{"formula": "wurtzite AlN with Zn on 8.33% of the cation sites and Si on 8.33% of the cation sites", "case": "(0001) film at -1% biaxial strain, one quasi-random Al40Zn4Si4N48 cell", "xc": "r²SCAN", "remark": "the same calculation in r2SCAN+rVV10 missed its lab check", "in-plane optical dielectric constant (perpendicular to c)": 4.29, "εzz^∞ (z ∥ c)": 4.53}
{"formula": "wurtzite GaN with Li on 12.5% of the cation sites and P on 12.5% of the cation sites", "case": "stress-free, one quasi-random Ga36Li6P6N48 cell", "xc": "LDA", "remark": "the same calculation in r2SCAN+rVV10 missed its lab check", "in-plane optical dielectric constant (perpendicular to c)": 5.62, "εzz^∞ (z ∥ c)": 5.82}
{"formula": "wurtzite Al0.75Sc0.25N with 8.33% Zn and 8.33% Si on the cation sublattice", "case": "zero pressure, one Al28Sc12Si4Zn4N48 SQS", "xc": "r²SCAN", "remark": "the same calculation in r2SCAN+rVV10 missed its lab check", "in-plane optical dielectric constant (perpendicular to c)": 4.94, "εzz^∞ (z ∥ c)": 5.17}
{"formula": "wurtzite ZnO with Be on 8.33% of the cation sites", "case": "(0001) film at +2% biaxial strain, one quasi-random Zn44Be4O48 cell", "xc": "r2SCAN+rVV10", "remark": "this method missed its lab check", "in-plane optical dielectric constant (perpendicular to c)": 4.22, "εzz^∞ (z ∥ c)": 4.23}
{"formula": "cation-deficient wurtzite Al0.67Sc0.33N with 2.08% of cation sites vacant to compensate Ti on 6.25% of cation sites", "case": "zero pressure, one Al28Sc16Ti3N48 SQS", "xc": "r²SCAN", "remark": "the same calculation in r2SCAN+rVV10 missed its lab check", "in-plane optical dielectric constant (perpendicular to c)": 5.27, "εzz^∞ (z ∥ c)": 5.56}
{"formula": "wurtzite AlN with 8.33% Mg and 4.17% V on the cation sublattice", "case": "zero pressure, one Al42Mg4V2N48 SQS", "xc": "LDA", "remark": "the same calculation in r2SCAN+rVV10 missed its lab check", "in-plane optical dielectric constant (perpendicular to c)": 4.84, "εzz^∞ (z ∥ c)": 5.12}
{"formula": "wurtzite GaN with 4.17% In on the cation sublattice", "case": "zero pressure, one Ga46In2N48 SQS", "xc": "LDA", "remark": "the same calculation in r2SCAN+rVV10 missed its lab check", "in-plane optical dielectric constant (perpendicular to c)": 5.74, "εzz^∞ (z ∥ c)": 5.92}
{"formula": "wurtzite Al0.75Sc0.25N with 8.33% B on the cation sublattice", "case": "(0001) epitaxial film, +3% biaxial strain, alloy modeled by one Al32Sc12B4N48 SQS", "xc": "r²SCAN", "remark": "the same calculation in r2SCAN+rVV10 missed its lab check", "in-plane optical dielectric constant (perpendicular to c)": 4.92, "εzz^∞ (z ∥ c)": 5.13}